PBE gives the Au_Pt defect in AgCuPt (P3m1, no. 156) (11.1% Au) a N(E) within ~0.4 eV of E_F of 0.410 states/eV per atom.